Simulation summary

crystal, case, theory, remark, quadrupole coupling C_Q of ¹⁷O [MHz]
amorphous InGaZnO4 (a-InGaZnO4), "O atom (bonded to 1 Ga and 3 Zn; 2.37 Å from the defect) at interstitial H (charge -1; as a hydroxyl; nearest metals Zn at 2.1 Å, Ga at 2.4 Å, In at 2.5 Å, Zn at 2.6 Å and Zn at 2.7 Å)", LAK on r²SCAN geometries, "such values missed their lab check; a learned potential made the glass; metals trap two of the electrons, and in HSE06 such forms are almost never as stable as charge +1; includes a lasting rearrangement of the glass; the sign means little, as η is near 1", -1.38